Computed values

Calculations on HfCl4 adsorbed on a full inhibitor layer of (dimethylamino)dimethyl(octyl)silane (bound by SiMe2(nOct)(NMe2) → SiC12H28N* + ½ H2; 1.9 per nm²), less one molecule per cell, on bare Ru(0001) surface (cell footprint 1.57 nm², gas pressure set to 10 Pa) with transition-state theory on rev-vdW-DF2//r²SCAN+rVV10 (remark: not checked against measurements; it binds more strongly between the inhibitors; the reference layer relaxed to a lower form; with estimated vibrations) yield a log10 of the equilibrium fractional coverage by the intact molecule, ignoring reactions (250 °C) of -9.5.

With transition-state theory on optB88-vdW//r²SCAN+rVV10, we obtain for bis(cyclopentadienyl)ruthenium adsorbed on a-InGaZnO4 with a surface OH coverage of 6.9 per nm² (cell footprint 1.16 nm², gas pressure set to 10 Pa) (remark: not checked against measurements; one patch of a glass that a learned potential made; the slab has a lower form) a log10 of the equilibrium fractional coverage by the intact molecule, ignoring reactions (250 °C) of -3.2.

With transition-state theory on r²SCAN+rVV10, we obtain for MoCl5 adsorbed on a full inhibitor layer of butanal (bound by butanal → C4H7O* + ½ H2; 6.1 per nm²) on bare Co(0001) surface (cell footprint 1.47 nm², gas pressure set to 10 Pa) (remark: not checked against measurements; the adsorbed precursor is ionized, so this holds only at about one per cell; with estimated vibrations) a log10 of the equilibrium fractional coverage by the intact molecule, ignoring reactions (400 °C) of -4.7.

Calculations on H2O adsorbed on a full inhibitor layer of 1-octanethiol (bound by OctSH + OH* → C8H17S* + H2O; 4.2 per nm²) on a-HfO2 with a surface OH coverage of 6.7 per nm² (cell footprint 1.19 nm², gas pressure set to 10 Pa) with transition-state theory on ωB97M-V//r²SCAN+rVV10 (remark: r2SCAN+rVV10 missed its lab check on layers' densities and losses; one patch of a glass that a learned potential made) yield a log10 of the equilibrium fractional coverage by the intact molecule, ignoring reactions (250 °C) of -1.7.

With transition-state theory on rev-vdW-DF2//r²SCAN+rVV10, we obtain for bis(acetylacetonato)dioxomolybdenum adsorbed on a full inhibitor layer of acetic acid (bound by AcOH → C2H3O2* + ½ H2; 7.4 per nm²), less one molecule per cell, on bare W(110) (1.48 nm² cell, gas at 10 Pa) (remark: not checked against measurements; with estimated vibrations) a log10 of the equilibrium fractional coverage by the intact molecule, ignoring reactions (250 °C) of -9.5.

Calculations on trimethylgallium adsorbed on a full inhibitor layer of (dimethylamino)trimethylsilane (bound by SiMe3(NMe2) + H* → SiC3H9* + C2H7N; 2.8 per nm²) on a-SiO2 with a surface OH coverage of 4.1 per nm² (cell footprint 1.45 nm², gas pressure set to 10 Pa) with transition-state theory on r²SCAN+rVV10 (remark: not checked against measurements; one patch of a glass that a learned potential made; the slab has a lower form; with estimated vibrations) yield a log10 of the equilibrium fractional coverage by the intact molecule, ignoring reactions (250 °C) of -7.8.

Calculations on MoCl5 adsorbed on a-Al2O3 (F coverage: 7.2 nm⁻²) (cell footprint 1.11 nm², gas pressure set to 10 Pa) with transition-state theory on r²SCAN+rVV10 (remark: not checked against measurements; includes a rearrangement of the surface; one patch of a glass that a learned potential made; the adsorbed molecule has a nearly broken bond; the slab has a lower form) yield a log10 of the equilibrium fractional coverage by the intact molecule, ignoring reactions (250 °C) of -0.1.

With transition-state theory on rev-vdW-DF2//r²SCAN+rVV10, we obtain for MoO2Cl2 adsorbed on a full inhibitor layer of methanesulfonic acid (bound by MeSO3H → CH3SO3* + ½ H2; 5.6 per nm²) on pristine (100) surface of TiN (cell footprint 1.78 nm², gas pressure set to 10 Pa) (remark: not checked against measurements; its electronic state is in doubt; with estimated vibrations) a log10 of the equilibrium fractional coverage by the intact molecule, ignoring reactions (400 °C) of -10.7.

Calculations on MoCl5 adsorbed on a full inhibitor layer of butylphosphonic acid (bound by BuPO3H2 → PC4H10O3* + ½ H2; 4.8 per nm²) on bare Pt(111) surface (cell footprint 1.67 nm², gas pressure set to 10 Pa) with transition-state theory on r²SCAN+rVV10 (remark: not checked against measurements; with estimated vibrations) yield a log10 of the equilibrium fractional coverage by the intact molecule, ignoring reactions (400 °C) of -6.9.

With transition-state theory on r²SCAN+rVV10, we obtain for dicarbonyl(cyclopentadienyl)cobalt adsorbed on bare Mo(110) surface (cell footprint 1.12 nm², gas pressure set to 10 Pa) (remark: a structure isn't fully relaxed; the adsorbed molecule has a nearly broken bond) a log10 of the equilibrium fractional coverage by the intact molecule, ignoring reactions (250 °C) of 0.0.

Calculations on MoO2Cl2 adsorbed on a full inhibitor layer of bis(dimethylamino)dimethylsilane (bound by SiMe2(NMe2)2 + H* → SiC4H12N* + C2H7N; 2.0 per nm²) on amorphous MoO3 surface bearing 4.1 OH groups per square nanometer, a model of the native oxide on Mo metal (cell footprint 1.46 nm², gas pressure set to 10 Pa) with transition-state theory on r²SCAN+rVV10 (remark: not checked against measurements; one patch of a glass that a learned potential made; with estimated vibrations) yield a log10 of the equilibrium fractional coverage by the intact molecule, ignoring reactions (400 °C) of -8.5.

With transition-state theory on r²SCAN+rVV10, we obtain for bis(ethylbenzene)molybdenum adsorbed on wurtzite-type CoO(0001) surface with a bridging OH coverage of 5.7 nm⁻² (model of the native oxide of Co) (cell footprint 1.40 nm², gas pressure set to 10 Pa) (remark: not checked against measurements) a log10 of the equilibrium fractional coverage by the intact molecule, ignoring reactions (250 °C) of -4.5.

Calculations on tetrakis(dimethylamido)hafnium adsorbed on a full inhibitor layer of butanethiol (bound by BuSH + OH* → C4H9S* + H2O; 5.8 per nm²), less one molecule per cell, on hydroxylated (0001) surface of hexagonal La2O3 with 10.0 OH groups per nm² (cell footprint 1.20 nm², gas pressure set to 10 Pa) with transition-state theory on optB88-vdW//r²SCAN+rVV10 (remark: not checked against measurements; the slab has a lower form; the surface has many forms, and lower ones may exist; with estimated vibrations) yield a log10 of the equilibrium fractional coverage by the intact molecule, ignoring reactions (250 °C) of -6.4.

With transition-state theory on r²SCAN+rVV10, we obtain for Si(NCO)4 adsorbed on a full inhibitor layer of aniline (bound by aniline → C6H6N* + ½ H2; 5.4 per nm²), less one molecule per cell, on bare Cu(111) (1.48 nm² cell, gas at 10 Pa) (remark: not checked against measurements; with estimated vibrations) a log10 of the equilibrium fractional coverage by the intact molecule, ignoring reactions (250 °C) of -10.1.

Calculations on tetrakis(ethylmethylamido)hafnium adsorbed on amorphous Si3N4 with 4.3 × 10¹⁴ F/cm² and 4.3 × 10¹⁴ NH/cm² (cell footprint 1.16 nm², gas pressure set to 10 Pa) with transition-state theory on optB88-vdW//r²SCAN+rVV10 (remark: not checked against measurements; crowded by its periodic images; one patch of a glass that a learned potential made; the slab has a lower form) yield a log10 of the equilibrium fractional coverage by the intact molecule, ignoring reactions (250 °C) of -4.4.

With transition-state theory on optB88-vdW//r²SCAN+rVV10, we obtain for HfCl4 adsorbed on a full inhibitor layer of pyridine (bound by pyridine → pyridine*; 1.9 per nm²) on disordered RuO2 layer on Ru(0001), with 3.8 OH per nm² (a model of ruthenium's native oxide) (1.57 nm² cell, gas at 10 Pa) (remark: not checked against measurements; its electronic state is in doubt; one patch of a glass that a learned potential made; the reference layer relaxed to a lower form; with estimated vibrations) a log10 of the equilibrium fractional coverage by the intact molecule, ignoring reactions (250 °C) of 0.0.

With transition-state theory on optB88-vdW//r²SCAN+rVV10, we obtain for bis(ethylcyclopentadienyl)ruthenium adsorbed on a full inhibitor layer of butanethiol (bound by BuSH + OH* → C4H9S* + H2O; 5.5 per nm²) on ZnO(0001) (wurtzite, hydroxylated, bridging OH 5.6/nm²) (cell footprint 1.44 nm², gas pressure set to 10 Pa) (remark: not checked against measurements; the polar slab has an unscreened field; with estimated vibrations) a log10 of the equilibrium fractional coverage by the intact molecule, ignoring reactions (250 °C) of -8.9.